DFT results

When ZnAuPdLa [R3m, No. 160] is calculated with DFT (PBEsol), the D(E) averaged from about 0.2 eV below to about 0.2 eV above EF is 0.493 states/eV per atom, the mean Fermi velocity ⟨vF⟩ is 5.727 10⁵ m/s, the polycrystalline shear modulus in the Voigt-Reuss-Hill approximation is 31.72 GPa, the E_Hill is 85.31 GPa, the second-order elastic constant C11 is 148.4 GPa and the second-order elastic constant C12 is 76.51 GPa.